Calculated properties

Q: What does r²SCAN with semicore states give for an O atom (bonded to 2 In and 1 Ga at 1.80 to 2.10 Å) in amorphous In-Ga-O with In:Ga = 1:1 (quenched, defect-free, sample ID 6) (remark: such values missed their lab check; a learned potential made the glass)?
A: The quadrupole coupling C_Q of ¹⁷O is 3.75 MHz.

Task: estimate the rev-vdW-DF2 result for the reaction Zr(N(CH3)2)* → Zr* + N(CH3)2* on Al-terminated D023-ZrAl3(110) (remark: this method missed its lab check; the barrier may be too low, as DFT didn't follow the whole path; an earlier saddle may be higher).
Answer: activation barrier from the adsorbed reactant 0.97 eV

Q: What does RPBE//r²SCAN+rVV10 give for the reaction H(surface) + HF(g) → F(surface) + H2(g) on Ge(111) with top-site H termination (one H per top Ge atom) and 2.4 F per nm² substituted for H (cell area 1.25 nm²) (remark: r2SCAN+rVV10 missed its lab check on metals)?
A: The mean reaction energy (from zero up to this coverage) is -0.32 eV and the mean reaction energy (from 0.8 per nm² up to this coverage) is -0.30 eV.

Task: estimate the r²SCAN on HSE06 geometries result for a magnesium dopant on an aluminum site adjacent to an yttrium dopant on an aluminum site in aluminum nitride (charge 0, spin 1/2, about Cs symmetry, nucleus: N with 3 Al at 1.85 to 1.88 Å and 1 Y at 2.14 Å, 3.7 Å from the atom with the most spin, mean of 2 alike) (remark: in a test radical the isotropic part was over 25% off the all-electron value).
Answer: isotropic ¹⁴N hyperfine coupling a 1.61 MHz and axial ¹⁴N hyperfine coupling b (A∥ = a + 2b) 1.69 MHz

Q: What does harmonic transition-state theory on r²SCAN+rVV10//rev-vdW-DF2 give for the reaction CH2C(C)CH2* → CH2C(C)CH* + H* on Al-terminated RuAl(100) precovered with 1.9 tmm per nm² (1.07 nm² cell, tmm: trimethylenemethane) (remark: the same calculation in rev-vdW-DF2 missed its lab check on clean surfaces' barriers)?
A: The log10 of the backward rate constant in s⁻¹ (300 °C, per site at unit coverages) is 10.0.

Task: estimate the r²SCAN+rVV10 result for O adsorbed on clean Ag(100), coverage 12.0 nm⁻² (cell area 1.33 nm²) (remark: a rebuilt layer, which a real surface needn't reach; from a provisional projection).
Answer: mean ICOHP of the intact back bonds to Ag before the modification (lifted surface Ag bonded to 2 O of the added atoms) -0.69 eV and mean ICOHP of the intact back bonds to Ag after the modification (lifted surface Ag bonded to 2 O of the added atoms) -0.44 eV

Q: What does DFT (PBEsol) give for a nickel interstitial in anatase titanium dioxide (in the energetically most favorable arrangement on its migration route) (remark: a rival form or path lies close; the supercell may bias an open shell's anisotropy; not checked against measurements)?
A: The lowest principal value of the elastic dipole (positive if it expands the crystal) (charge +2, Fermi level at the valence band top) is 6.0 eV, the middle principal value of the elastic dipole (positive if it expands the crystal) (charge +2, Fermi level at the valence band top) is 10.9 eV and the highest principal value of the elastic dipole (positive if it expands the crystal) (charge +2, Fermi level at the valence band top) is 11.3 eV.

Task: estimate the r²SCAN+rVV10//rev-vdW-DF2 result for the reaction CH3CH(CH3)OH* → CH3CH(CH2)OH* + H* on Ru(0001) precovered with 5.9 Cl per nm² (1.02 nm² cell) (remark: the same calculation in rev-vdW-DF2 missed its lab check on clean surfaces' barriers).
Answer: activation barrier from the adsorbed reactant 0.75 eV and energy of the transition state less that on the clean surface, both relative to the gas 0.10 eV